Pd6Ga8Al (R-3) | r2SCAN+SOC | density of states within about 0.4 eV of the Fermi level: 0.246 states/eV per atom